First-principles data

Crystal  Space group  Functional  B0 [GPa]
tetragonal Pt7ScCa2Ge3  I-4m2, no. 119  r2SCAN  140
tetragonal AuPd9Hf2  P4/mmm, no. 123  r2SCAN  182
rhombohedral In4LaSr2Ba  R-3m, no. 166  r2SCAN  33
vacancy-ordered double perovskite PdRb2I6  -  r²SCAN+rVV10  17